Compound & Symmetry & Case & Functional & Result \\
\hline
orthorhombic Au$_{3}$CuNi$_{2}$Sn$_{2}$ & Amm2, #38 & -1.2% strain applied along the [100] axis & DFT (PBEsol) & theoretical electronic band gap 0.00 eV \\
monoclinic Ga$_{5}$As$_{4}$Sb & Cm, #8 & +3% [010] uniaxial strain, lateral dimensions fixed & GFN1-xTB (tight binding) & total energy per atom referenced to zero strain 6.348 meV per atom; uniaxial normal stress (compression negative) 2.613 GPa \\